Computed values

orthorhombic GeSi3 [Pmn2_1], (001)-plane biaxial strain: +1.5% | MACE-MPA-0 (machine-learned potential) | softest optical mode frequency at q = 0 (negative if unstable) 104.2 1/cm
BiTeCl, sheet, +0.8% uniaxial strain along a shortest lattice vector | GGA-PBEsol | softest optical mode frequency at q = 0 (negative if unstable) 95.58 1/cm
rhombohedral InGa6P2Sb5 [R3m] | SevenNet-l3i5 (machine-learned potential) | softest optical mode frequency at q = 0 (negative if unstable) 21.35 1/cm
blue gold (AuIn2) | GGA-PBEsol | softest optical mode frequency at q = 0 (negative if unstable) 118.2 1/cm
tetragonal Tc2Al [I4/mmm], uniaxial [001] strain of -1.5% | GGA-PBEsol | softest optical mode frequency at q = 0 (negative if unstable) 272.3 1/cm
hexagonal CuBi [P6_3/mmc], uniaxial [1-100] strain of +3.6% | PET-MAD-S 1.6 (machine-learned potential) | softest optical mode frequency at q = 0 (negative if unstable) 49.83 1/cm
orthorhombic TaNbSb2 [Imm2] | PET-MAD-S 1.6 (machine-learned potential) | softest optical mode frequency at q = 0 (negative if unstable) 101.4 1/cm
rhombohedral InAlO3 [R32] | GGA-PBE | softest optical mode frequency at q = 0 (negative if unstable) 141.7 1/cm
tetragonal Ag3Ni3Sn2 [P4mm] | SevenNet-0 (machine-learned potential) | softest optical mode frequency at q = 0 (negative if unstable) 40.93 1/cm
trigonal Al6N5As [P3m1] | PET-OMat-S (machine-learned potential) | softest optical mode frequency at q = 0 (negative if unstable) 23.86 1/cm
hexagonal NbCu [P6_3/mmc] | MACE-MPA-0 (machine-learned potential) | softest optical mode frequency at q = 0 (negative if unstable) 96.96 1/cm
WMoS4, 2D sheet, in-plane εxx = εyy = +4% | LDA | softest optical mode frequency at q = 0 (negative if unstable) 133.9 1/cm
alpha-GeTe, (0001)-plane biaxial strain: +1.6% | GGA-PBE | softest optical mode frequency at q = 0 (negative if unstable) 73.47 1/cm
tetragonal CsAgO [I4/mmm], (001)-plane biaxial strain: +2%, cell clamped out of plane | GGA-PBE | softest optical mode frequency at q = 0 (negative if unstable) 34.28 1/cm
SrAl2SnO6 [I-42m] | MACE-MPA-0+D3(BJ) (machine-learned potential) | softest optical mode frequency at q = 0 (negative if unstable) -247.8 1/cm
tetragonal K5Sr2Sb3 [I4/mmm] | MACE-MPA-0 (machine-learned potential) | softest optical mode frequency at q = 0 (negative if unstable) 35.09 1/cm
monoclinic CaMgZn4As4 [P2/m], +1.5% shear, axes [100] and [010] | PET-MAD-S 1.6+D3(BJ) (machine-learned potential) | softest optical mode frequency at q = 0 (negative if unstable) 64.36 1/cm
monoclinic SnSi3O8 [C2] | GGA-PBEsol | softest optical mode frequency at q = 0 (negative if unstable) 62.20 1/cm
cubic Al4SbAs3 [P-43m] | GGA-PBE | softest optical mode frequency at q = 0 (negative if unstable) 82.73 1/cm
MgCdMnO3 [P3m1] | MACE-MPA-0 (machine-learned potential) | softest optical mode frequency at q = 0 (negative if unstable) 33.12 1/cm
monoclinic Cd2Zn2Se3Te [Pm] | PET-OMAD-S (machine-learned potential) | softest optical mode frequency at q = 0 (negative if unstable) 32.26 1/cm
BN, 2D sheet | r2SCAN+D4 | softest optical mode frequency at q = 0 (negative if unstable) 828.5 1/cm
rock-salt BaS, uniaxial [110] strain of +2% | PET-OMAD-S (machine-learned potential) | softest optical mode frequency at q = 0 (negative if unstable) 135.6 1/cm
orthorhombic PbC3O8 [Cmmm] | GGA-PBE | softest optical mode frequency at q = 0 (negative if unstable) -615.7 1/cm